DFT results

Q: What does r2SCAN meta-GGA give for Sn substituting for Bi in BiFeO3 (R-3) (1 in 8) (remark: doubtful: it includes the strain energy of another functional's geometry)?
A: The substitutional energy is 0.31 eV.

Q: What does DFT (PBEsol) give for the neutral Nb vacancy (V_Nb) (5-fold site) in monoclinic ScAlNb2O8 (#8) (36-atom host supercell) (remark: doubtful: the cell isn't fully relaxed)?
A: The cell spin magnetic moment is 5 Bohr magnetons and the maximum spin magnetic moment on a single atom is 1.424 Bohr magnetons.

Task: estimate the r2SCAN meta-GGA result for substitutional C on the N site (C_N) (site 7 of 8) in trigonal Hf6ZrNbN8 (#156) (4.17% C doping).
Answer: mean density of states in a window of roughly ±0.4 eV centred on EF 0.249 states/eV per atom

Q: What does DFT (PBEsol) give for a (11-20) slab of trigonal InAl3PAs3 (#156) (6.1 Å slab)?
A: The E_vac − E_CBM is 4.51 eV.